Simulation summary

crystal & space group & case & method & volume [Å³ per atom] \\
\hline
Fe5Pt4Ni & Pmmm & +3.6% biaxial strain in the (001) plane & MACE-MPA-0 (machine-learned potential) & 14.3 \\
W$_3$VSe$_8$ (tungsten vanadium selenide) & P$\bar{6}$m2, no. 187 & under biaxial strain of +1.6% in the (10$\bar{1}$0) plane & rev-vdW-DF2 & 21.2 \\